Calculated properties

| Compound | Symmetry | Method | Result |
|---|---|---|---|
| GaSc₂N₃ | P2/m, no. 10 | r²SCAN | mass per unit volume 4.84 g/cm3; energy above the lowest-energy combination of other phases 193 meV/atom; cohesive energy (E_coh) 5.69 eV atom⁻¹ |
| Ca3RuO5 | P21/c | r²SCAN | mass per unit volume 4.15 g/cm3; energy above the lowest-energy combination of other phases 29 meV/atom; cohesive energy (E_coh) 5.53 eV atom⁻¹ |
| Y2HfSi | P4/mbm | r²SCAN | mass per unit volume 6.24 g/cm3; cohesive energy (E_coh) 5.26 eV atom⁻¹; electronic DOS g(EF) 0.655 per eV per atom |
| PdFeSbO₅ | Imma, no. 74 | r²SCAN+U+rVV10 | mass per unit volume 5.61 g/cm3; energy above the lowest-energy combination of other phases 243 meV/atom |
| Ga₅Rh₂Co₂Li₂ | Cmcm, no. 63 | PBEsol | mass per unit volume 8.10 g/cm3; energy above the lowest-energy combination of other phases 50 meV/atom; electronic DOS g(EF) 0.49 per eV per atom |
| CuNiW₂ | P1, no. 1 | r²SCAN | mass per unit volume 15.14 g/cm3; energy above the lowest-energy combination of other phases 57 meV/atom; cohesive energy (E_coh) 6.09 eV atom⁻¹; electronic DOS g(EF) 0.57 per eV per atom |
| TbMn2Al2C | P4/mmm | r²SCAN | mass per unit volume 6.08 g/cm3; electronic DOS g(EF) 0.354 per eV per atom |
| Ni₈Sc₅Lu₃ | Pm-3m, no. 221 | r²SCAN | mass per unit volume 7.75 g/cm3; energy above the lowest-energy combination of other phases 23 meV/atom; cohesive energy (E_coh) 4.83 eV atom⁻¹; electronic DOS g(EF) 0.64 per eV per atom |
| Mo₂ScN₃ | P6₃/mmc, no. 194 | r²SCAN | mass per unit volume 7.48 g/cm3; energy above the lowest-energy combination of other phases 139 meV/atom; cohesive energy (E_coh) 5.90 eV atom⁻¹; electronic DOS g(EF) 0.60 per eV per atom |
| Al₄PtGe₅ | P-3m1, no. 164 | r²SCAN | mass per unit volume 5.36 g/cm3; energy above the lowest-energy combination of other phases 42 meV/atom; cohesive energy (E_coh) 4.21 eV atom⁻¹; electronic DOS g(EF) 0.20 per eV per atom |
| MgMoF8 | P-421m | r²SCAN+rVV10 | mass per unit volume 3.59 g/cm3; energy above the lowest-energy combination of other phases 40 meV/atom; cohesive energy (E_coh) 4.51 eV atom⁻¹ |
| Cu3InO6 | P21/c | r²SCAN | mass per unit volume 6.47 g/cm3; energy above the lowest-energy combination of other phases 18 meV/atom; cohesive energy (E_coh) 4.03 eV atom⁻¹ |